First-principles data

According to PBEsol+D3, Sn<sub>4</sub>O<sub>2</sub>F<sub>2</sub>IBr in Cmm2, #35 (remark: doubtful: it includes the strain energy of another functional's geometry) has an E<sub>mix</sub> (ref. Sn<sub>2</sub>OFBr and Sn<sub>2</sub>OFI, both Cmme) of 19.44 meV/atom.